First-principles data

Compound	Symmetry	Theory	Result
tetragonal Sr₂Ir₃CuGa₄	P-4m2, no. 115	r²SCAN	reflectivity (450 nm) 55 %; reflectivity (550 nm) 57 %; reflectivity (633 nm) 58 %; reflectivity (650 nm) 59 %
AgAlBrCl3	P1	r2SCAN+rVV10	electron effective mass at 9° from [1−10] 0.42 m₀; electron effective mass at 13° from [111] 0.43 m₀; electron effective mass at 9° from [11−1] 0.46 m₀